Calculated properties

Q: What does DFT (r2SCAN) give for the (110) surface plane of cubic Sc$_{2}$RuRh in Fm-3m?
A: The E$_{surf}$ is 2.0 J/m².

Q: What does G0W0@r2SCAN give for LiZn2GaSe4 in I-42m?
A: The calculated G0W0 band gap is 3.25 eV.

Q: What does DFT (r2SCAN) give for monoclinic Al$_{4}$TiO$_{8}$ in C2/m?
A: The bulk modulus is 186 GPa.

Task: estimate the DFT (r2SCAN) result for orthorhombic GdLuO$_{3}$ in Pnma.
Answer: bulk modulus 160 GPa